Pb3MgO4 (P4/mmm) was studied in SevenNet-0 (machine-learned potential) (remark: doubtful: the cell is unstable against strain in DFT), where its shear modulus (Hill average) equals 12.84 GPa, its Young's modulus (Hill average) equals 35.20 GPa, its elastic constant C11 equals 135.3 GPa, its elastic constant C12 equals 50.66 GPa, its elastic constant C13 equals 21.66 GPa and its elastic constant C33 equals 38.94 GPa.